First-principles data

With r2SCAN, we obtain for MnNi5Zn6 [#71] a modulus of elasticity in shear of 60.1 GPa, a modulus of elasticity in tension of 159 GPa, a Poisson ratio of 0.33, a D_calc of 8.57 g cm⁻³, an inverse volume compressibility of 153 GPa and a Ranganathan–Ostoja-Starzewski anisotropy index of 3.4.
Calculations on Sr2Au3Al5 [#72] with r2SCAN yield a modulus of elasticity in shear of 34.9 GPa, a modulus of elasticity in tension of 90.9 GPa, a Poisson ratio of 0.30, a D_calc of 7.05 g cm⁻³, an inverse volume compressibility of 76.0 GPa and a Ranganathan–Ostoja-Starzewski anisotropy index of 0.38.
Calculations on CaCo2GeC [#63] with r2SCAN yield a modulus of elasticity in shear of 76.8 GPa, a modulus of elasticity in tension of 194 GPa, a Poisson ratio of 0.27, a D_calc of 5.95 g cm⁻³, an inverse volume compressibility of 138 GPa and a Ranganathan–Ostoja-Starzewski anisotropy index of 0.22.
Calculations on LaFe3Si2 [P63/mmc] with r2SCAN yield a modulus of elasticity in shear of 68.5 GPa, a modulus of elasticity in tension of 171 GPa, a Poisson ratio of 0.25, a D_calc of 6.14 g cm⁻³, an inverse volume compressibility of 112 GPa and a Ranganathan–Ostoja-Starzewski anisotropy index of 0.12.
With r2SCAN, we obtain for TiV3W2 [P-3m1] a modulus of elasticity in shear of 84.3 GPa, a modulus of elasticity in tension of 224 GPa, a Poisson ratio of 0.33, a D_calc of 10.5 g cm⁻³, an inverse volume compressibility of 216 GPa and a Ranganathan–Ostoja-Starzewski anisotropy index of 0.01.
Calculations on MnCrTeO6 [#15] with r2SCAN+U yield a modulus of elasticity in shear of 69.7 GPa, a modulus of elasticity in tension of 181 GPa, a Poisson ratio of 0.30, a D_calc of 5.69 g cm⁻³, an inverse volume compressibility of 142 GPa and a Ranganathan–Ostoja-Starzewski anisotropy index of 0.99.
Calculations on C14H10N2O [P-1] with r2SCAN+rVV10 yield a modulus of elasticity in shear of 5.0 GPa, a modulus of elasticity in tension of 13.3 GPa, a Poisson ratio of 0.34, a D_calc of 1.44 g cm⁻³, an inverse volume compressibility of 12.0 GPa and a Ranganathan–Ostoja-Starzewski anisotropy index of 5.4.
Calculations on ScTiFeSi2 [#12] with r2SCAN yield a modulus of elasticity in shear of 91.7 GPa, a modulus of elasticity in tension of 220 GPa, a Poisson ratio of 0.20, a D_calc of 4.51 g cm⁻³, an inverse volume compressibility of 123 GPa and a Ranganathan–Ostoja-Starzewski anisotropy index of 0.10.
Calculations on AgFe2GaTe4 [#121] with r2SCAN+rVV10 yield a modulus of elasticity in shear of 15.3 GPa, a modulus of elasticity in tension of 41.7 GPa, a Poisson ratio of 0.36, a D_calc of 5.78 g cm⁻³, an inverse volume compressibility of 49.4 GPa and a Ranganathan–Ostoja-Starzewski anisotropy index of 1.1.
Experiment gives VO (Fm-3m) a density of 5.758 g/cm³. With r2SCAN+U, we obtain for VO [Pmmn] a modulus of elasticity in shear of 105 GPa, a modulus of elasticity in tension of 264 GPa, a Poisson ratio of 0.26, a D_calc of 5.55 g cm⁻³, an inverse volume compressibility of 178 GPa and a Ranganathan–Ostoja-Starzewski anisotropy index of 1.5.
Calculations on Ti2Pd3Cu2 [#12] with r2SCAN yield a modulus of elasticity in shear of 63.5 GPa, a modulus of elasticity in tension of 170 GPa, a Poisson ratio of 0.34, a D_calc of 9.11 g cm⁻³, an inverse volume compressibility of 175 GPa and a Ranganathan–Ostoja-Starzewski anisotropy index of 1.6.
With r2SCAN, we obtain for Ca2Co2Sn2C [C2/m] a modulus of elasticity in shear of 35.8 GPa, a modulus of elasticity in tension of 92.0 GPa, a Poisson ratio of 0.29, a D_calc of 5.46 g cm⁻³, an inverse volume compressibility of 70.9 GPa and a Ranganathan–Ostoja-Starzewski anisotropy index of 0.34.